First-principles data

compound & space group & system & theory & remark & result \\
\hline
Cu$_{2}$Nb & I4/mmm & - & rMS-RPBEl & - & average volume per atom 13.7 Å^3/atom \\
Zn$_{3}$CuTe$_{4}$ & P$\bar{4}$3m & biaxially strained by +2% in the (110) plane & MACE-MPA-0 (machine-learned potential) & without LO-TO splitting & highest-frequency Γ mode without LO–TO splitting 159 cm-1 \\
Zr$_{2}$CS MAX phase & P6$_{3}$/mmc & +3% equibiaxial strain in (10$\bar{1}$0), other strain components zero & LDA & - & mean density of states in a window of roughly ±0.2 eV centred on E$_{F}$ 0.221 states/eV per atom \\
MnBi$_{2}$CuO$_{6}$ & C2/m & - & r2SCAN & not the ground state & orientationally averaged effective hole mass (harmonic average) 1.460 m_0; highest spin moment of any atom 2.654 μB \\